formula  space group  case  functional  remark  result
Al(N(CH₃)₂)F(ads) → Al(N(CH₃)₂)(ads) + F(ads) on D0₂₃ ZrAl₃(110) (Al-terminated)  -  -  rev-vdW-DF2  this method puts whole depositions too far uphill  reaction energy with each species adsorbed separately 0.47 eV
cubic indium phosphide  F4̄3m, No. 216  O interstitial, charge 0, C1 but nearly Cs symmetry, local vibrational mode: the highest of 5 found about its light atoms, mainly a stretch of P-O  PBEsol at r²SCAN's lattice  the defect has a further local mode, which wasn't calculated  vibrational wavenumber in the harmonic approximation using a cell with 64 sites and a single k point 935 cm^-1
additional ruthenium atom in the amorphous Ge₂As₃Se₅ matrix  -  q = -1, midgap Fermi level, mean over the most stable site in each supercell  r²SCAN  not checked against measurements; a learned potential made the glass; the guest binds to a flaw of the glass in some cells; the glass settled further in some cells  E_sol vs. bulk Ru 0.25 eV; E_sol (ref. free Ru atom) -6.02 eV
α-cristobalite SiO2(101) with 4.9 F per nm²  -  ligand transfer F* + SnCl2 → Cl* + SnFCl, which hands Cl to a top Si atom (originally bonded to 3 O and 1 F), 1.63 nm² cell  rev-vdW-DF2//r²SCAN+rVV10  not checked against measurements  E_ads before reaction (negative = bound) -0.43 eV; E_rxn, isolated reactants to isolated products 0.71 eV; reaction energy with products still adsorbed, relative to the separated reactants 0.30 eV; desorption energy of the volatile product 0.41 eV
amorphous 2:1:3 indium-gallium-zinc oxide  -  O atom (bonded to 2 In and 2 Zn; 4.00 Å from the defect) at an O vacancy holding one H (charge -1; as H on metal; the missing O was bonded to 2 In, 1 Ga and 1 Zn; nearest metals In at 1.8 Å, In at 2.2 Å, Ga at 2.4 Å, Zn at 2.8 Å and Zn at 3.4 Å)  r²SCAN  not checked against measurements; a learned potential made the glass; it may ionize in a larger cell; metals trap two of the electrons, and in HSE06 such forms are almost never as stable as charge +1; includes a lasting rearrangement of the glass; without the cell's charged background, about 0.2 eV higher per unit of positive charge; with the core hole its sign may differ  O 1s binding energy shift in the initial-state approximation, relative to the O mean in the pristine film 0.20 eV; ΔE_B(O 1s, initial state) with respect to the same site in the defect-free cell -0.11 eV
amorphous Ga-Zn-O with Ga:Zn = 2:1  -  Zn atom (neighbours O at 1.87, 1.92, 1.94 and 2.46 Å; nearest metal Ga at 2.82 Å; 2.81 Å from the defect) at interstitial H (charge +1; as a hydroxyl; nearest metals Ga at 2.3 Å, Ga at 2.5 Å, Ga at 2.5 Å, Ga at 2.7 Å and Zn at 2.8 Å)  r²SCAN ΔSCF  not checked against measurements; a learned potential made the glass; includes a lasting rearrangement of the glass; without the cell's charged background, about 0.2 eV higher per unit of positive charge  Zn 2p core-level binding energy shift relative to the Zn average in the defect-free film 0.65 eV
3C-silicon carbide  F4̄3m, No. 216  Mg-on-Si substitution, spin magnetic moments of 3 and 2 μB in charge states +1 and 0, respectively  HISS  such values missed their lab check  E(q = +1, R_eq of q = 0) − E(q = +1, R_eq of q = +1) 0.41 eV; Huang–Rhys factor for lattice relaxation after the charge-state change 0 → +1, evaluated in charge state +1 6.3; energy of the effective phonon mode at charge +1, 1D configuration coordinate for the +1/0 transition 58 meV; E(q = 0, R_eq of q = +1) − E(q = 0, R_eq of q = 0) 0.46 eV; Huang–Rhys factor for lattice relaxation after the charge-state change +1 → 0, evaluated in charge state 0 6.4; energy of the effective phonon mode at charge 0, 1D configuration coordinate for the +1/0 transition 66 meV
TaC  Fm-3m  Na migration by the vacancy mechanism, on Ta's site, paired with a vacancy of Ta, rich limits set by the pure elements or spontaneous vacancies, ignoring other compounds  optB86b-vdW on r²SCAN geometries  the same calculation in r2SCAN missed its lab check; diffusion in real samples may be far faster  Q with thermal equilibrium vacancies (Ta-rich limit) 8.58 eV; Q with thermal equilibrium vacancies (C-rich limit) 7.99 eV
interstitial O atom in the vicinity of the a-Al₂O₃/a-In₃GaZn₂O₈ interface  -  0.3 Å past interface 1 into the amorphous Al₂O₃, for q = 0 bound to 3 Al, for q = -2 bound to 3 Al + 1 In  HSE06  one site in one model  net spin moment of the cell at charge -2 0.00 μ_B; d_min of the O atom (bond to Al, q = -2) 1.933 Å; intrinsic atomic orbital (IAO) partial charge of O in charge state -2 -0.84 e
amorphous In-Ga oxide (In:Ga = 2:1)  -  O atom (bonded to 2 In and 1 Ga; 3.38 Å from the defect) at interstitial H (charge +1; as a hydroxyl; nearest metals Ga at 2.4 Å, In at 2.6 Å, Ga at 2.8 Å, Ga at 2.9 Å and In at 3.0 Å)  LAK on r²SCAN geometries  such values missed their lab check; a learned potential made the glass  nuclear quadrupole coupling constant C_Q of ¹⁷O 4.13 MHz
a-Si₃N₄ with 4.3 NH₂/nm² and 4.3 NH/nm²  -  etch step (*N)Si(OH)3 + H2O(g) → *NH + Si(OH)4(g) (H2O breaking the last Si-N back bond; once the site has reacted with 2 H2O), Si center with bond distances of 1.62, 1.64 and 1.64 Å to O and 1.75 Å to N before reaction, 1.75 Å bond cleaved, 1.16 nm² simulation cell  transition-state theory on HSE06-D3(BJ)//r²SCAN+rVV10 with a ωB97M-V cluster correction  r2SCAN+rVV10 missed its lab check on barriers; its edge-sharing tetrahedra may be unusually reactive; one patch of a glass that a learned potential made; one site of one small amorphous model; the surface is metastable, as it has a lower form  common logarithm of the rate coefficient in s⁻¹ for crossing the barrier from the adsorbed state at 25 °C -17.1; common logarithm of the rate coefficient in s⁻¹ for crossing the barrier from the adsorbed state at 250 °C -4.6; common logarithm of the rate coefficient in s⁻¹ for crossing the barrier from the adsorbed state at 600 °C 2.1
gas-phase ion-pair formation e⁻ + Pt(C2Me2)(CO)2 → Pt(CO)2⁻ + MeC≡CMe⁺ + e⁻  -  C2Me2: 2-butyne  PBE0-D3(BJ)//ωB97X-D3(BJ)  not checked against measurements  thermodynamic threshold energy at 0 K 9.45 eV
a free-standing (0001) film of 6 cation layers cut from wurtzite (P63mc) GaN  -  2×2 cell, with 1 × (Cl⁻ added on the positive face and H⁺ added on the negative face) per 35 Å² cell  r²SCAN+rVV10  not checked against measurements; without spin, though a triplet is lower in r2SCAN+rVV10; includes the effect of the field from its faces' net charge; it may have no barrier to the lower form; only metastable  excess normal force per unit width per face along the 6.37 Å cell edge (positive in tension) -2.63 N/m; surface excess stress per side of the slab, at right angles to the 6.37 Å cell axis (negative if compressive) -2.46 N/m; absolute excess shear stress per surface along the 6.37 Å lattice vector 0.00 N/m
perovskite BaZrO3 with 2 In for Zr and 1 O vacancy in 8 formula units  -  lowest arrangement found, stress-free, space group Pmm2, pseudocubic axes a ≤ b ≤ c  PBEsol on r²SCAN+rVV10 geometries  not checked against measurements; its symmetry isn't settled  average Born effective charge of Ba along the a axis 2.68 e; average Z*_bb(Ba) 2.70 e; avg. Ba Born effective charge (BEC, cc component) 2.80 e; average Born effective charge of Zr along the a axis 5.91 e; average Z*_bb(Zr) 5.91 e; avg. Zr Born effective charge (BEC, cc component) 6.01 e
the reaction Mo(N(CH3)2)4* → Mo(CH3NCH2)(N(CH3)2)3* + H* on Mo(110) precovered with 5.7 CH3 per nm²  -  1.75 nm² cell  harmonic transition-state theory on r²SCAN+rVV10//rev-vdW-DF2  the same calculation in rev-vdW-DF2 missed its lab check on clean surfaces' barriers; may be too fast, as any rise to the separated fragments isn't counted  log₁₀ of the forward rate constant k_f (s⁻¹) at 200 °C 10.5; log₁₀ of the forward rate constant k_f (s⁻¹) at 300 °C 10.9; log₁₀ of the forward rate constant k_f (s⁻¹) at 400 °C 11.1
amorphous In-Zn-O with In:Zn = 1:3  -  O atom (bonded to 2 In and 2 Zn; 3.34 Å from the defect) at interstitial H (charge +1; as a hydroxyl; nearest metals Zn at 2.4 Å, In at 2.5 Å, Zn at 2.5 Å, In at 2.6 Å and Zn at 3.0 Å)  LAK on r²SCAN geometries  such values missed their lab check; a learned potential made the glass  nuclear quadrupole coupling constant C_Q of ¹⁷O 1.22 MHz